Simulation summary

compound, symmetry, case, functional, theoretical band gap [eV]
orthorhombic Ag5Cl3I2, "Immm, orthorhombic", (001)-plane biaxial strain: +2%, HSE06@PBE, 1.82
ZrTiSe4, -, "sheet, -1% biaxial strain in its plane", HSEsol, 0.00
ZrSn2PtSe8, -, "sheet, +0.75% biaxial strain in its plane", PBE0@PBE, 1.56
monoclinic Ge2CO6, "C2, monoclinic", -, PBE, 3.73